crystal, space group, theory, remark, ΔHf [eV/atom]
SrSnS2, "P2_1/c, no. 14", r2SCAN, doubtful: it includes the strain energy of another functional's geometry, -1.47